crystal, space group, case, method, result, measured
GeSi5, P3m1, +1% biaxial strain in the (0001) plane, PBE, a-axis lattice constant 3.925 angstrom; c-axis length 19.22 angstrom; density 2.759 g cm⁻³; mean nearest-neighbour distance 2.395 angstrom; minimum distance from Ge to its nearest neighbors 2.414 angstrom; longest center-to-vertex distance in the Ge coordination polyhedron 2.446 angstrom, -
NaCl-type NaI, -, at 3 GPa, r2SCAN, a-axis lattice constant 6.178 angstrom; density 4.222 g cm⁻³; mean nearest-neighbour distance 3.089 angstrom; minimum distance from Na to its nearest neighbors 3.089 angstrom; longest center-to-vertex distance in the Na coordination polyhedron 3.089 angstrom; (V − V_0)/V_0 -11.96 %, "NaI (Fm-3m) at ambient pressure: density 3.667 g/cm³; NaI (rocksalt, Fm-3m) at ambient pressure: a = 6.473 Å (298 K)"